DFT results

compound & symmetry & case & method & result \\
\hline
MgZnSe2 & P-4m2 & As on Zn's site, an ordered alloy & r²SCAN+rVV10 & N$_{unpaired}$ (q = +2) 1; N$_{unpaired}$ (q = +1) 0.0; N$_{unpaired}$ (q = 0) 1; N$_{unpaired}$ (q = -1) 0.0; local magnetic moment on the As atom in charge state +2, within its PAW sphere 0.08 μB; local magnetic moment on the As atom in charge state 0, within its PAW sphere 0.33 μB \\
HfSiO4 & I41/amd & Sr on Hf's site & r²SCAN & N$_{unpaired}$ (q = 0) 0.0; N$_{unpaired}$ (q = -1) 1; N$_{unpaired}$ (q = -2) 0.0 \\